First-principles data

LaPt4Ge12 [Im-3], neutral H interstitial, 34-atom cell
functional: DFT-HSE06
density of states within about 0.4 eV of the Fermi level: 0.376 states/eV per atom

BaCaGa2Si2 [P63/mmc]
functional: vdW-DF3-opt2
density of states within about 0.4 eV of the Fermi level: 0.396 states/eV per atom

Mg7TiH16 [Fm-3m], neutral Mg vacancy (V_Mg) (site 1 of 2), 24-atom cell
functional: DFT-HSE06
remark: doubtful: the run may have ended in a false, metastable or unconverged electronic or spin state
density of states within about 0.4 eV of the Fermi level: 0.131 states/eV per atom
spin polarisation near the Fermi level: 61.14 %
net spin moment of the cell: 0.565 μB
largest spin moment on one atom: 0.239 μB

PtNi2Cu5 [Pbam], Co substituting for Ni, 1 in 8
functional: DFT-r2SCAN
density of states within about 0.4 eV of the Fermi level: 0.692 states/eV per atom
spin polarisation near the Fermi level: -20.24 %
net spin moment of the cell: 3.632 μB
largest spin moment on one atom: 1.993 μB

V2Te3, sheet
functional: DFT-PBEsol
density of states within about 0.4 eV of the Fermi level: 0.650 states/eV per atom

Cu3SbSe4 [P-43m], Sn atom occupying a Sb lattice site (Sn_Sb), 1 in 4
functional: DFT-PBEsol
density of states within about 0.4 eV of the Fermi level: 0.451 states/eV per atom

MgTiFe4 [F-43m], Ag atom occupying a Mg lattice site (Ag_Mg), 1 in 4
functional: MVS
remark: doubtful
density of states within about 0.4 eV of the Fermi level: 0.722 states/eV per atom
spin polarisation near the Fermi level: -53.53 %
net spin moment of the cell: 32.16 μB
largest spin moment on one atom: 2.614 μB

In3Ga3AsSb5 [Cm]
functional: HSE12s
density of states within about 0.4 eV of the Fermi level: 0.040 states/eV per atom